Simulation summary

When Cd3In2Se6 [R3, no. 146] is calculated with r2SCAN+rVV10, the shear modulus G is 14 GPa and the Young's modulus E is 37 GPa.